Formula  Space group  Functional  Remark  Energy relative to the P63/m structure [meV/atom]
willemite-II Si3N4  -  PET-OMat-S (machine-learned potential)  -  95.31
Ge3N4  I-43d  r²SCAN+D3(BJ)  doubtful: it includes the strain energy of another functional's geometry  43.42